DFT-PBEsol gives a sheet of MgFeClI3 a net magnetic moment μ of 0.7 μB/atom.
PBE+D3(BJ) gives BiSbTe3 (P2/m) a ΔEf of -0.2 eV/atom.
GFN1-xTB (tight binding) predicts that Al5InAs5P (Cm) has a modulus of rigidity (Hill average) of 24.98 GPa, a polycrystalline Young's modulus (Hill) of 66.44 GPa, a max. Γ phonon freq. (computed cell) of 402.6 1/cm, an In6As5P–Al6As5P mixing energy (Cm endmembers as reference) of -140.7 meV/atom, a polycrystalline Poisson's ratio ν (Hill average) of 0.330 and a calculated Vickers hardness (empirical relation) of 3.772 GPa.
DFT-PBE predicts that neutral interstitial O (O_{i}) in 2H-Ge (supercell size: 36 atoms, reference: pure elements) (remark: doubtful: it includes the strain energy of another functional's geometry) has a defect formation enthalpy ΔHf of -1.0 eV.
DFT-r2SCAN gives the (111) surface of antifluorite Li2Se (Fm-3m) (10.3 Å film) an E_vac − E_CBM of 1.0 eV.
PW91 predicts that Cu incorporated on the Ni sublattice (CuNi) in NiS (R-3m) (1 out of 14) has a N(E) within ~0.4 eV of EF of 0.644 states/eV per atom, a spin polarization near the Fermi level of 0.19 %, a cell spin magnetic moment of 0.349 μB and a largest local spin magnetic moment μ_spin of 0.410 μB.
DFT-HSE06 predicts that the (11-20) surface of Sn2SSe (R-3m) (4.1 Å film) has an IP of 5.2 eV.
PET-OMAD-S (machine-learned potential) gives the (11-20) surface of ScAlSb2 (R3m) (4.5 Å film) (remark: doubtful: the cells may differ in a second way, such as a distortion that only some of them made, so their differences needn't come from the stated change) a specific surface energy of 0.4 J m⁻².